Computed values

- rhombohedral Ge4Si3 in R3m, No. 160: GFN1-xTB (tight binding) volume 23.3 Å³ per atom
- rhombohedral ordered Sn0.5Ge0.5Se0.5Te0.5 in R3m, No. 160, biaxial ε∥ = +3%, (0001) plane: MACE-MPA-0 (machine-learned potential) volume 28.9 Å³ per atom